When the reaction [Sr(H2O)9]²⁺ + NH3 ⇌ [Sr(NH3)(H2O)8]²⁺ + H2O in aqueous solution is calculated with r2SCAN-D4/SMD//B3LYP-D4 with no outer waters (remark: the same calculation in ωB97M-V/SMD missed its lab check; the method's mean absolute error on like measurements is 8.8 log units), the log10 of the binding constant at 25 °C is -1.2.
When the reaction [Ni(H2O)6]²⁺ + C2H8N2 ⇌ [Ni(C2H8N2)(H2O)4]²⁺ + 2 H2O in aqueous solution (ligand, in any protonation state: ethylenediamine) is calculated with ωB97M-V/C-PCM//B3LYP-D4 with no outer waters (remark: the same calculation in ωB97M-V/SMD missed its lab check), the log10 of the binding constant at 25 °C is 16.5.